Calculated properties

We ran DFT-PBE on AgCuAl2 (space group Imm2) and found that its speed of sound (shear waves, polycrystal) is 2.398 km/s and its Debye characteristic temperature from elastic data is 322.9 K.
We ran PW91 on a (10-10)-oriented surface of trigonal KAgBr₂ (space group P-3m1) (3.7-Å-thick slab) and found that its electron affinity is 2.85 eV.
When the (11-20) surface of CaFCl (space group P63/mmc) (3.9 Å film) is calculated with DFT-PBE, the surface energy γ is 0.29 J m⁻².
We ran DFT-PBE on monoclinic InGaScAlO₆ (space group Cm) and found that its formation energy from the elements is -2.36 eV per atom.
We ran r2SCAN+rVV10 on a (1 1 0)-oriented surface of Heusler VMn₂Al (8.2-Å-thick slab) (remark: doubtful: it includes the strain energy of another functional's geometry) and found that its surface energy γ is 2.21 J m⁻².
We ran DFT-PBE on trigonal Ga₃PAs₂ (space group P3m1) (+0.5% in-plane biaxial strain, (0001)-oriented (pseudocubic {111})) and found that its unit cell dimension a is 4.025 Å and its lattice parameter c is 9.790 Å.
We ran PBEsol+D3 on a neutral S vacancy (site 1 of 3) in Zn4S3Se (space group P3m1) (32-atom cell, from the pure elements) (remark: doubtful: it includes the strain energy of another functional's geometry) and found that its formation enthalpy is 4.40 eV.
We ran DFT-PBE on cubic Si₃C₅ (space group P-43m) and found that its average volume per atom is 9.2 Å³/atom.